{"compound": "ZnSrBaTeO₆(111)", "space_group": "F4̄3m", "system": "against: water", "method": "band alignment (HSE06, as a correction to r²SCAN+rVV10)", "remark": "from the mean of two faces 0.5 eV apart; about 1.1 eV less on a face of like energy; the crystal distorts in a learned potential", "limiting overpotential available for splitting neutral water on the most stable crystal face at the HSE06 level [eV]": 0.71}